First-principles data

- Cd2InGaO5 in P63/mmc, +1.6% biaxial strain in the (10-10) plane, other dimensions held: DFT (PBE) theoretical energy gap 0.16 eV
- chalcopyrite AgInS2: HSE06@PBE theoretical energy gap 1.36 eV; vs lab value: band gap 1.9 eV (chalcopyrite, direct, at unspecified low temperature, electroreflectance)